According to r²SCAN, interstitial Al in zinc blende boron monophosphide (space group F-43m) (+2 charge state with 1 unpaired e⁻) (remark: the force constants are rough; sensitive to a small gap between the defect's levels) has an on-site force constant of Al (in any direction) of 19.4 eV/Å².

At the PBEsol level, a single Ti atom adsorbed on Rh(110) shows a distance to the nearest Rh atom (at the easiest hop's saddle) of 2.27 Å, a height above the clean surface's outermost atom (at the easiest hop's saddle) of 1.03 Å, a Bader charge (at the easiest hop's saddle) of 1.20 e and a magnitude of its Hirshfeld spin moment (at the easiest hop's saddle) of 0.00 μB.

According to PBEsol on r2SCAN geometries, Os incorporated on the Al sublattice in cubic scandium trialuminide (space group Pm-3m) (remark: not checked against measurements) has a solution energy (against bulk Os and bulk Al) of 0.00 eV.

According to optB88-vdW//rev-vdW-DF2, H abstraction from adsorbed Ru(chd)(CO)3, giving Ru(cyclo[CH2CHCHCHCHCH])(CO)3* and H*, on ruthenium(10-15) bearing a CO precoverage of 5.9 nm⁻² (1.69 nm² cell, chd: 1,3-cyclohexadiene) (remark: the same calculation in rev-vdW-DF2 missed its lab check on clean surfaces' barriers; an adsorbate's ring lies on the surface, and has nearly left its metal; an adsorbed state may be short-lived; the barrier may be far too high, as the path may not begin at the reactant's lowest pose) has a reverse activation barrier from the separately adsorbed products of 2.57 eV.

According to transition-state theory on ωB97M-V//r2SCAN+rVV10, the ligand transfer F* + AlF(CH3)2 → CH3* + AlF2(CH3), which hands CH3 to a top Si atom (originally bonded to 3 O and 1 F) on α-cristobalite SiO2(101) at a surface fluorine density of 4.9 nm⁻² (1.63 nm² surface cell) (remark: r2SCAN+rVV10 missed its lab check on barriers; a higher saddle may lie on the way) has a log10 of the rate of crossing the barrier in s⁻¹ (from the gas at 1 Torr, per free site, 150 °C) of -5.1, a log10 of the rate of crossing the barrier in s⁻¹ (from the gas at 1 Torr, per free site, 250 °C) of -4.2, a log10 of the rate of crossing the barrier in s⁻¹ (from the gas at 1 Torr, per free site, 350 °C) of -3.6, a log10 of the rate constant of crossing the barrier in s⁻¹ (from the adsorbed state, 150 °C) of 0.2, a log10 of the rate constant of crossing the barrier in s⁻¹ (from the adsorbed state, 250 °C) of 2.2 and a log10 of the rate constant of crossing the barrier in s⁻¹ (from the adsorbed state, 350 °C) of 3.6.

According to r2SCAN+rVV10//rev-vdW-DF2, the reaction TiBr4(g) + 2 SiH3Cl(g) → TiSi2(s) + 4 HBr(g) + 2 HCl(g) (remark: this method missed its lab check, putting depositions too far uphill) has an electronic reaction energy of 4.71 eV, a reaction free energy with each gas at 1 bar (200 °C) of 2.90 eV, a reaction free energy with each gas at 1 bar (300 °C) of 2.55 eV and a reaction free energy with each gas at 1 bar (400 °C) of 2.21 eV.

At the optB86b-vdW on r2SCAN geometries level, Sn incorporated on the Si sublattice in orthorhombic zirconium disilicide (space group Cmcm) (most stable of the symmetry-inequivalent sites) (remark: not checked against measurements) shows a solution energy (against bulk Sn and bulk Si) of 0.67 eV.

According to PBEsol on HSE06 geometries, a pair made of interstitial O and Ti incorporated on the Si sublattice in 4H-carborundum (space group P6_3mc) (4H polytype, charge -1, spin 1/2, on the quasi-cubic site of Si, about Cs symmetry, nucleus: Ti with 1 O at 1.95 Å and 4 C at 2.03 to 2.08 Å, part of the defect and with the most spin) (remark: this charge is never the stable one; sensitive to the k-mesh) has a net spin on the atom (in its Voronoi cell) of 0.310 electrons.

At the PBE0-D3(BJ)/SMD//B3LYP-D4 level, Si-N scission by HF with H3PO4 (aqueous, SiCN modeled as the cluster Si(CH3)(NH2)2-NHSiH3) (with 3 extra water molecules treated explicitly, 1 mol L⁻¹ preassembled etchant, via an associative pathway) (remark: this method missed its lab check; in ωB97M-V/SMD it lies below a neighboring minimum, so is no barrier from that side) shows a Gibbs energy of the second transition state relative to the separated reactants (H transfer, 25 °C) of -49.3 kJ/mol.

At the B3LYP-D4/C-PCM level, the first intermediate on the neutral-water route for aqueous cleavage of the Si–Ge bond of Si(GeH3)(OH)2–GeH3 (cluster model of SiGe) (2 further explicit waters, in pure water, associative path; at this point: adduct) shows a Si-Ge distance (bond to the leaving group) of 2.503 Å.

According to LAK on r2SCAN geometries, an O atom (bonded to 2 In and 1 Ga at 1.85 to 2.13 Å) (the higher in coupling of 2 such) in amorphous In-Ga oxide (In:Ga = 1:1) (defect-free, quenched sample 8) (remark: such values missed their lab check; a learned potential made the glass) has a quadrupole coupling C_Q of ¹⁷O of 4.68 MHz.

At the PBEsol on rescaled r2SCAN geometries level, one nitrogen atom introduced into the amorphous Ta75Si25 structure (single cell, most stable site, Ta neighbors at 2.09, 2.11, 2.17, 2.18, 2.26, 2.26 Å, ZPE not included) (remark: not checked against measurements; a learned potential made the glass) shows a solution energy at the most stable site (per atom, from N2 gas) of -2.98 eV.

At the r²SCAN level, interstitial Pd in tetragonal dizinc stannate (space group P4_122) (remark: this charge state isn't settled) shows a Bader charge of the Pd atom (defect charge +2) of 0.95 e.

At the r²SCAN level, an O atom (bonded to 1 In and 3 Zn; 3.58 Å from the defect) at two interstitial H from a split H2 (charge 0; as one H on metal and a hydroxyl; the metals nearest to either H are Zn at 1.7 Å, Zn at 1.7 Å, Zn at 2.3 Å, Zn at 2.4 Å and Zn at 2.6 Å) in amorphous In-Zn oxide (In:Zn = 1:5) (remark: such values missed their lab check; a learned potential made the glass) shows a quadrupole coupling C_Q of ¹⁷O of -2.54 MHz and a field-gradient asymmetry η of 0.33.

According to r²SCAN, an In atom (bonded to 5 O; 2.82 Å from the defect) at interstitial H (charge -1; as a hydroxyl; nearest metals Zn at 2.4 Å, Zn at 2.5 Å, In at 2.7 Å, In at 2.8 Å and In at 3.0 Å) in a-InZnO (In:Zn = 2:1) (remark: not checked against measurements; a learned potential made the glass; metals trap two of the electrons, and in HSE06 such forms are almost never as stable as charge +1; includes a lasting rearrangement of the glass; without the cell's charged background, about 0.2 eV higher per unit of positive charge; with the core hole its sign may differ) has an initial-state In 1s binding-energy shift (relative to its element's mean in the defect-free film) of -0.21 eV and an initial-state In 1s binding-energy shift (relative to the same atom without the defect) of 0.04 eV.

According to r2SCAN+rVV10 with HSE06 band edges, vanadium incorporated on the As sublattice in alpha-diarsenic triselenide (4e Wyckoff site, 3 Se neighbours, mean distance 2.42 Å) (remark: less sure for a partly filled d or f shell; this method missed its lab check) has a transition level above valence band (+1/0) of 0.56 eV, a transition level below conduction band (+1/0) of 1.44 eV, a transition level above valence band (0/-1) of 1.35 eV and a transition level below conduction band (0/-1) of 0.65 eV.

According to BEEF-vdW on rescaled rev-vdW-DF2 geometries, subsurface C migration toward the (111) surface of Mo (1.9 C/nm², subsurface (≤ 2.15 Å deep) → surface, most stable site of each) (remark: the same calculation in rev-vdW-DF2 missed its lab check) has an overall barrier (without zero-point energy) of 1.44 eV.

According to PBEsol on r2SCAN geometries, Zr incorporated on the Al sublattice in hexagonal Ti2AlC (space group P6_3/mmc) (remark: not checked against measurements) has a solution energy (against bulk Zr and bulk Al) of 1.22 eV.

According to binary-encounter-Bethe (BEB) theory on Hartree-Fock orbitals with an ωB97M-V threshold, gaseous ZnEt2(NCMe) (name: (acetonitrile)diethylzinc) (remark: this method missed its lab check) has a peak total electron-impact ionization cross section of 20.7 Å².

At the PBEsol on rescaled r2SCAN geometries level, an isolated 0.66 nm thick (100) slab of cubic tantalum(III) nitride (space group Fm-3m) (thickness of 3 atomic planes) (remark: not checked against measurements) shows an excess energy over the bulk crystal (0 K) of 0.313 eV/atom and an excess energy per nominal surface area (0 K) of 1.57 J/m².

According to r²SCAN, MgZnO2 (Pmc21) with 12.5% of the Zn sites occupied by Nb (2.6×10²¹ cm⁻³) (chemically ordered alloy, supercell of neutral dopants, lattice constants from undoped r2SCAN, m dopant site, SOC not included) (remark: not checked against measurements; the host is distorted throughout the cell; another form is close in energy, and other methods may prefer it) has a shift on doping of the lowest level into which the valence band edge splits (majority spin) of -0.508 eV, a spectral weight of the lowest level into which the valence band edge splits (majority spin) of 15 %, a shift on doping of the second-lowest level into which the valence band edge splits (majority spin) of -0.112 eV and a spectral weight of the second-lowest level into which the valence band edge splits (majority spin) of 49 %.

At the ωB97M-V//ωB97X-D3(BJ) level, the gas-phase dissociation Ti(tBu)(OMe)3⁻ → Ti(OMe)3⁻ + tBu (remark: not checked against measurements) shows a dissociation energy at 0 K of 2.35 eV.

According to optB88-vdW//rev-vdW-DF2, the formation of surface-bound C6H6 and H from adsorbed cyclo[CH2CHCHCHCHCH] on Pt(111) (remark: not checked against measurements) has a reaction energy (each species adsorbed separately) of -0.26 eV.

According to LAK on r2SCAN geometries, a Zn atom (bonded to 4 O; 3.33 Å from the defect) at interstitial H (charge +1; as a hydroxyl; nearest metals In at 2.6 Å, Ga at 2.6 Å, In at 2.7 Å, In at 3.1 Å and In at 3.2 Å) in amorphous In-Ga-Zn oxide (In:Ga:Zn = 2:1:3) (remark: such values missed their lab check; a learned potential made the glass; includes a lasting rearrangement of the glass; the sign means little, as η is near 1) has a quadrupole coupling C_Q of ⁶⁷Zn of -24.7 MHz.